| compound | case | method | remark | Bader charge on the attacked Nb atom [e] | Bader charge on the leaving O atom [e] | Bader charge of the molecule-derived attacking H [e] | Bader charge q(H) of the transferred atom [e] |
|---|---|---|---|---|---|---|---|
| non-crystalline Nb2O5 | reaction Nb-O + H2 → Nb-H + H-O of one molecule with one Nb-O bond, reacted configuration for one typical 1.89 Å bond, starting first shell of attacked Nb: 7 O, of departing O: 2 Nb, starting angle at O 139° | r2SCAN+rVV10 | a learned potential made the glass; other bonds change too; reducing the cations instead may be far more favourable; the attacked bond doesn't fully break | 2.64 | -1.26 | -0.22 | 0.65 |